DFT results

La4Te3SeS2 (space group No. 6) / r2SCAN+D3(BJ) / formation energy from the elements -1.98 eV atom⁻¹